Crystal  Symmetry  Case  Functional  Remark  Result
ZrS2  -  P substituting for S in a sheet, 1 in 24  PBEsol  doubtful  E_vac − EF 6.39 eV
MgPdAu6  Fmmm  (110)-oriented surface, 11.7 Å film  MGGAC  -  D(E) averaged from about 0.2 eV below to about 0.2 eV above EF 0.326 states/eV per atom